Q: What does r2SCAN+rVV10 give for monoclinic cobalt niobium telluride (Co2NbTe6) (#12)?
A: The formation energy is -0.3 eV atom⁻¹.